crystal; space group; case; method; remark; substitution energy [eV]
KNa₂Au₃P₂; R3̄m; germanium substituting for phosphorus (Ge(P)), 1 out of 16; r²SCAN; -; 1.37
1T-TiS2; P-3m1; Ca substituting for Ti, 1 in 9; r²SCAN; doubtful: it includes the strain energy of another functional's geometry; 2.27
Ag₂CuSn; P4/mmm; palladium substituting for copper (Pd(Cu)), 1 out of 8; GGA-PBEsol; -; -0.92
Nb₅Ga₄; P6₃/mcm; lithium substituting for gallium (Li(Ga)) (9-fold site), 1 out of 16; GGA-PBEsol; -; 2.32
Hf₄NiSi; P4/mcc; aluminum substituting for nickel (Al(Ni)), 1 out of 4; r²SCAN+rVV10; doubtful: it includes the strain energy of another functional's geometry; 0.29
Ag₇In; Fm3̄m; cadmium substituting for indium (Cd(In)), 1 out of 4; BEEF-vdW; doubtful: it includes the strain energy of another functional's geometry; -0.06
cubic perovskite BaSnO₃; -; lutetium substituting for tin (Lu(Sn)), 1 out of 8; BEEF-vdW; -; -3.70
brownmillerite-type Ca₂Al₂O₅; -; silver substituting for calcium (Ag(Ca)), 1 out of 8; SevenNet-0 (machine-learned potential); -; 6.28
Sc₈As₃SeS₄; R3̄m; iodine substituting for sulfur (I(S)) (site 1 of 2), 1 out of 8; r²SCAN; -; 3.55
Cu2CdSiS4; Pmn21; Zr substituting for Cd, 1 in 4; HSE; -; 0.39
MgLa4Ru; F-43m; Mn substituting for Ru, 1 in 4; GGA-PBEsol; doubtful; 1.48
Pd5HgSe; P4/mmm; I substituting for Se, 1 in 4; r²SCAN; -; 1.33
Ga3NPAs; Cm; Sb substituting for As (site 1 of 2), 1 in 6; mBEEF; doubtful: it includes the strain energy of another functional's geometry; 1.17
Mg3BN3; P63/mmc; Au substituting for B, 1 in 6; MS-PBEl; doubtful: it includes the strain energy of another functional's geometry; 5.05
InAl5P3Sb3; P3m1; Zn substituting for In, 1 in 4; GGA-PBEsol; -; -0.53
Sr₂ZnGa₃Al₄; P4̄m2; mercury substituting for gallium (Hg(Ga)) (4-fold site), 1 out of 12; PET-OMAD-S (machine-learned potential); -; 0.06
Sr3LaTaAl3O12; Amm2; Sn substituting for Al (site 2 of 2), 1 in 6; r²SCAN; doubtful; 2.28
In₃BN₄; P6₃mc; carbon substituting for nitrogen (C(N)) (site 1 of 2), 1 out of 16; r²SCAN+SOC; doubtful: it includes the strain energy of another functional's geometry; 2.92
Y₂PtZn₅; P2₁/m; nickel substituting for zinc (Ni(Zn)) (9-fold site), 1 out of 20; r²SCAN; -; 0.22
hexagonal delafossite ScCuO₂; -; iridium substituting for scandium (Ir(Sc)), 1 out of 8; MS-PBEl; doubtful: it includes the strain energy of another functional's geometry; 8.63
Pb₅Cd₂Se₂Te₅; Cm; phosphorus substituting for tellurium (P(Te)) (site 2 of 5), 1 out of 15; r²SCAN; doubtful: it includes the strain energy of another functional's geometry; 1.52
La₂Rh₄AgSn₃; C222; antimony substituting for tin (Sb(Sn)) (8-fold site), 1 out of 9; PET-OMat-S (machine-learned potential); -; -0.21
Ga₃AlP₃As; Pmm2; lead substituting for aluminum (Pb(Al)), 1 out of 4; GGA-PBEsol; -; 2.38
Nb3Rh; Pm-3n; Cu substituting for Rh, 1 in 8; GGA-PBEsol; -; 1.39
Ba₂AgO₃; Immm; antimony substituting for silver (Sb(Ag)), 1 out of 5; r²SCAN; -; -1.83
Hg₂SnSiAs₄; I4̄; thallium substituting for mercury (Tl(Hg)) (site 2 of 2), 1 out of 8; optB88-vdW; doubtful: it includes the strain energy of another functional's geometry; 0.19
Mn5Si3-type Ti₅Si₃; -; nickel substituting for titanium (Ni(Ti)) (15-fold site), 1 out of 20; PET-OMat-S (machine-learned potential); -; 1.22
V₆IrNi; Pm3̄; cobalt substituting for iridium (Co(Ir)), 1 out of 4; HSE; -; 2.26
TaPt; Pmma; aluminum substituting for platinum (Al(Pt)), 1 out of 16; GGA-PBEsol; -; 0.83
Hf₅Ge₃; P6₃/mcm; indium substituting for germanium (In(Ge)), 1 out of 12; DFT-LDA; doubtful: it includes the strain energy of another functional's geometry; 1.70
B2 VRu; Pm-3m; Cr substituting for V, 1 in 16; r²SCAN; -; -0.52
Hf₂Zr₂Al₂C₅; Cm; iron substituting for aluminum (Fe(Al)) (4-fold site), 1 out of 6; HSE; doubtful: it includes the strain energy of another functional's geometry; 2.98